Formula  System  Functional  Remark  Result
hydroxylated α-cristobalite SiO2(101) (single silanols, 4.9 OH/nm²)  band of the O-H stretch of hydrogen-bonded OH bonded to Si (2 modes per cell) at the reacting site before the step Hf-O-H* + InMe3 → Hf-O-InMe2* + CH4 (earlier: HfCl4 binds at O-H and loses Cl as HCl, then H2O replaces the grafted group's Cl with OH, releasing HCl (three times)), 1.6 nm² cell  PBEsol  such values missed their lab check in r2SCAN+rVV10  intensity-weighted average harmonic wavenumber 3069 cm^-1
amorphous InGaZnO4 with 6.9 OH/nm²  band of the bend of OH bonded to Hf and In (the higher in wavenumber of 2 such; one mode per cell) at the reacting site before the step O-H* + O-HfCl3* → (O)2HfCl2* + HCl (earlier: HfCl4 binds at O-H and loses Cl as HCl), 1.2 nm² cell  PBEsol  such values missed their lab check in r2SCAN+rVV10; one small patch, and a learned potential made the glass  harmonic vibrational frequency 1178 cm^-1
A-La2O3  H_{i}–Al_{La} pair, charge +1, C1 but nearly Cs symmetry, local vibrational mode: the highest of 7, mainly a stretch of O-H  r2SCAN  -  harmonic frequency 3580 cm^-1; harmonic wavenumber with deuterium substituted for the hydrogen atom of the defect 2605 cm^-1; ¹⁸O-labelled mode wavenumber in the harmonic approximation (label replacing one ¹⁶O at 0.97 Å from the H of the defect) 3569 cm^-1
(2×1)-reconstructed Si(100) surface with each dimer capped by one NH2 and one H and all NH2 on the same side of the row  band of the Si-N stretch of NH2 bonded to Si (2 modes per cell) at the reacting site before the step N-H* + Hf(NEtMe)4 → N-Hf(NEtMe)3* + HNEtMe, 1.2 nm² cell  r²SCAN+rVV10  -  intensity-weighted average harmonic wavenumber 811 cm^-1; harmonic wavenumber with deuterium substituted for hydrogen 768 cm^-1